DFT results

Within r2SCAN, the (010) surface of CuGe2As3 (Cc) (5.9 Å film) is found to have a calculated bandgap energy of 0.00 eV.

Within r2SCAN+rVV10, tetragonal N$_4$TiZr$_3$ (I4/mmm) is found to have a mean density of states in a window of roughly ±0.4 eV centred on E$_F$ of 0.393 states/eV per atom.

Cl substituting for S (next to 2 Mo and 1 V) in ZrMo2VS8 (Pmm2) (1 in 16) was studied in HSE06+D3(BJ), where its mean density of states in a window of roughly ±0.4 eV centred on E$_F$ equals 0.247 states/eV per atom.

Within PBEsol, rhombohedral C$_4$Cr$_2$NbTa (R$\bar{3}$m) is found to have a volume per atom of 9.7 Å³/atom.

A slab model of the (110) surface of Ca$_3$Se$_4$Sn (about 12 Å thick ({100} on the underlying cubic axes)) was studied in HISS, where its calculated direct gap E$_g$,dir equals 1.890 eV.

Within BEEF-vdW, tetragonal Al$_2$BaGa$_6$Sr (P4mm) (remark: doubtful) is found to have a mean density of states in a window of roughly ±0.4 eV centred on E$_F$ of 0.300 states/eV per atom.

Neutral Ni$_{\mathrm{Pd}}$ in cubic NiPdSnTi (F$\bar{4}$3m) (32-atom cell) was studied in MS-PBEl, where its mean density of states in a window of roughly ±0.4 eV centred on E$_F$ equals 0.601 states/eV per atom.

A neutral Ir vacancy in YIrZn4 (F-43m) (24-atom cell) was studied in r2SCAN, where its calculated energy gap between occupied and unoccupied states equals 0.000 eV.

Neutral B$_{\mathrm{i}}$ in cubic CaSe$_8$Y$_6$ (Fm$\bar{3}$m) (60-atom cell, from the pure elements) was studied in MACE-MPA-0 (machine-learned potential), where its formation energy equals 2.55 eV.

Within r2SCAN, the trigonal NbNi$_2$TiZn$_2$(10$\bar{1}$0) surface (P$\bar{3}$m1) (14.7 Å film) is found to have an average nearest-neighbor distance of 2.482 angstrom, an extent of the slab's atomic coordinates along the surface normal of 13.71 angstrom and a shortest interatomic distance of 2.364 angstrom.

Within PBEsol, the rhombohedral Au$_2$CuZn$_4$(0001) surface (R$\bar{3}$m) (6.8 Å film) is found to have an E$_{vac}$ − E$_F$ of 4.14 eV.

A freestanding sheet of rhombohedral NbS$_6$Sn$_2$ (R$\bar{3}$) (1 layer) was studied in rMGGAC (remark: doubtful: the cells may differ in a second way, such as a distortion that only some of them made, so their differences needn't come from the stated change), where its E$_{vac}$ − E$_F$ equals 5.93 eV.

tetragonal AgVZr (P4/nmm) was studied in PET-OMat-S (machine-learned potential), where its volume per atom equals 18.1 Å³/atom.

Within PET-MAD-S 1.6 (machine-learned potential), Lu substituting for Sc (9-fold site) in Sc6Ru5Sn (C2/m) (1 in 12) is found to have a substitution energy E$_{sub}$ of 0.34 eV.

Within LDA, Se$_{\mathrm{S}}$ in NiAs-type STi (1 in 18) is found to have a mean density of states in a window of roughly ±0.4 eV centred on E$_F$ of 0.656 states/eV per atom.

the trigonal AgCu$_4$Ni(10$\bar{1}$0) surface (P$\bar{3}$m1) (6.7 Å film) was studied in r2SCAN, where its surface formation energy equals 1.49 J/m2.